DFT results

According to transition-state theory on optB88-vdW//r²SCAN+rVV10, (2,4-dimethylpentadienyl)(ethylcyclopentadienyl)ruthenium adsorbed on a full inhibitor layer of acetic acid (bound by AcOH → C2H3O2* + ½ H2; 7.6 per nm²) on clean Ru(0001) (lateral cell area: 1.57 nm²) (remark: not checked against measurements; with estimated vibrations) has a log10[k_des,mol (s⁻¹)] at 150 °C of 12.6.
According to transition-state theory on rev-vdW-DF2//r²SCAN+rVV10, tetrakis(dimethylamido)titanium adsorbed on a full inhibitor layer of acetic acid (bound by AcOH + OH* → C2H3O2* + H2O; 3.4 per nm²), less one molecule per cell, on OH-terminated amorphous SiO2 (4.1 OH nm⁻²) (lateral cell area: 1.45 nm²) (remark: not checked against measurements; one patch of a glass that a learned potential made; the slab has a lower form; with estimated vibrations) has a log10[k_des,mol (s⁻¹)] at 150 °C of 11.8.
At the transition-state theory on ωB97M-V//r²SCAN+rVV10 level, an inhibitor layer of pyridine (bound by pyridine → pyridine*) on hydroxylated monoclinic ZrO2 (-111) surface with a bridging OH density of 4.5 nm⁻² (lateral cell area 1.33 nm², 0.8 molecules per square nanometre) (remark: r2SCAN+rVV10 missed its lab check on layers' densities and losses; this layer may not form) shows a log10[k_des,mol (s⁻¹)] at 150 °C of 3.5, a log10[k_des,mol (s⁻¹)] at 250 °C of 6.1, a log10[k_des,mol (s⁻¹)] at 350 °C of 7.8 and a log10[k_des,mol (s⁻¹)] at 450 °C of 9.0.
At the transition-state theory on HSE06-D3(BJ)//r²SCAN+rVV10 level, an inhibitor layer of trimethylamine (bound by NMe3 → NMe3*) on OH-terminated amorphous HfO2 (6.7 OH nm⁻²) (lateral cell area 1.19 nm², 0.8 molecules per square nanometre) (remark: r2SCAN+rVV10 missed its lab check on layers' densities and losses; one patch of a glass that a learned potential made; this layer may not form) shows a log10[k_des,mol (s⁻¹)] at 150 °C of 4.3, a log10[k_des,mol (s⁻¹)] at 250 °C of 6.8, a log10[k_des,mol (s⁻¹)] at 350 °C of 8.5 and a log10[k_des,mol (s⁻¹)] at 450 °C of 9.6.
According to transition-state theory on r²SCAN+rVV10, (benzene)(1,3-cyclohexadiene)ruthenium adsorbed on a full inhibitor layer of acetylacetone (enol) (bound by Hacac → C5H7O2* + ½ H2; 3.4 per nm²), less one molecule per cell, on clean TiN(100) (lateral cell area: 1.78 nm²) (remark: not checked against measurements; its electronic state is in doubt; with estimated vibrations) has a log10[k_des,mol (s⁻¹)] at 150 °C of 11.9.
At the transition-state theory on optB88-vdW//r²SCAN+rVV10 level, tricarbonyl(trimethylenemethane)ruthenium adsorbed on a full inhibitor layer of butanethiol (bound by BuSH → C4H9S* + ½ H2; 5.9 per nm²), less one molecule per cell, on bare Mo(110) (1.54 nm² cell) (remark: not checked against measurements; with estimated vibrations) shows a log10[k_des,mol (s⁻¹)] at 150 °C of 12.3.
According to transition-state theory on rev-vdW-DF2//r²SCAN+rVV10, dicarbonyl(methylcyclopentadienyl)(nitrosyl)molybdenum adsorbed on a full inhibitor layer of acetylacetone (enol) (bound by Hacac + NH2* → C5H7O2* + NH3; 3.4 per nm²) on a-Si3N4 slab terminated by NH2 (4.3 nm⁻²) and NH (4.3 nm⁻²) (lateral cell area: 1.16 nm²) (remark: not checked against measurements; one patch of a glass that a learned potential made; the slab has a lower form; with estimated vibrations) has a log10[k_des,mol (s⁻¹)] at 150 °C of 12.6.
At the transition-state theory on rev-vdW-DF2//r²SCAN+rVV10 level, bis(ethylcyclopentadienyl)ruthenium adsorbed on a full inhibitor layer of benzenethiol (bound by PhSH → C6H5S* + ½ H2; 5.4 per nm²) on bare Cu(111) (1.48 nm² cell) (remark: not checked against measurements; with estimated vibrations) shows a log10[k_des,mol (s⁻¹)] at 150 °C of 12.8.
At the transition-state theory on optB88-vdW//r²SCAN+rVV10 level, tetrakis(dimethylamido)hafnium adsorbed on a full inhibitor layer of acetic acid (bound by AcOH + OH* → C2H3O2* + H2O; 5.4 per nm²), less one molecule per cell, on amorphous Al2O3 with 7.2 OH per nm² (1.11 nm² cell) (remark: not checked against measurements; one patch of a glass that a learned potential made; the reference layer relaxed to a lower form; the slab has a lower form; with estimated vibrations) shows a log10[k_des,mol (s⁻¹)] at 150 °C of 9.6 and a log10[k_des,mol (s⁻¹)] at 250 °C of 12.1.
At the transition-state theory on optB88-vdW//r²SCAN+rVV10 level, tetrakis(dimethylamido)hafnium adsorbed on a full inhibitor layer of butylamine (bound by BuNH2 → C4H10N* + ½ H2; 6.1 per nm²), less one molecule per cell, on clean W(110) (lateral cell area: 1.48 nm²) (remark: not checked against measurements; with estimated vibrations) shows a log10[k_des,mol (s⁻¹)] at 150 °C of 10.6 and a log10[k_des,mol (s⁻¹)] at 250 °C of 12.2.